{"formula": "baddeleyite-type hafnium oxide", "case": "defect pair of S replacing O and W replacing Hf, charge +2, on the O site with 3 Hf at 2.04 to 2.14 Å, atom: Hf with 6 O at 2.03 to 2.26 Å and 1 S at 2.58 Å, 2.6 Å from the defect", "xc": "r²SCAN", "ground-state q_Bader(Hf) [e]": 2.60, "Hf Bader charge variation ΔQ with respect to the perfect lattice [e]": -0.05}